DFT results

Compound, Space group, Case, Functional, Remark, Defect formation energy [eV]
Al2InScN4, P3m1, "neutral Al vacancy (site 3 of 4), relative to the pure elements, supercell of 48 atoms", DFT-HSE06, doubtful: it includes the strain energy of another functional's geometry, 9.22
Sn4CoFe, I422, "neutral Co vacancy, relative to the pure elements, supercell of 24 atoms", DFT-r2SCAN, -, 0.21
Pd6NbMg, P4/mmm, "neutral Mg-on-Nb antisite, relative to the pure elements, supercell of 32 atoms", r2SCAN+SOC, doubtful: it includes the strain energy of another functional's geometry, 0.36
monoclinic lanthanum phosphate, -, "neutral La vacancy, relative to the pure elements, supercell of 24 atoms", r2SCAN+rVV10, -, 16.49
SnGe2, Pmm2, "neutral F interstitial, Sn-rich limit, 24-atom supercell", DFT-r2SCAN, -, -2.30
LuYS3, Cmcm, "neutral He interstitial, relative to the pure elements, supercell of 30 atoms", DFT-r2SCAN, -, 1.26
Ba5Ge2Bi, I4/mcm, "neutral Ge self-interstitial, relative to the pure elements, supercell of 32 atoms", PET-OMat-S (machine-learned potential), -, 0.15
RuCoCu2Al6, P3m1, "neutral Cu vacancy (next to 8 Al and 3 Co), 30-atom cell, from the pure elements", PET-OMat-S (machine-learned potential), -, 1.23
PtRhY, Imma, "neutral Y-on-Pt antisite, relative to the pure elements, supercell of 36 atoms", DFT-r2SCAN, -, 2.05
NbTaN2, P321, "neutral Ta-on-Nb antisite (6-fold site), relative to the pure elements, supercell of 36 atoms", r2SCAN-L, doubtful: it includes the strain energy of another functional's geometry, 0.01
AlV2N, P6_3/mmc, "neutral Al-on-vanadium antisite, relative to the pure elements, supercell of 32 atoms", r2SCAN+D3(BJ)-ATM, -, 1.24
Pt4TiS10, P-3m1, "neutral Pt vacancy (site 2 of 2), relative to the pure elements, supercell of 45 atoms", r2SCAN+D3(BJ), -, 4.89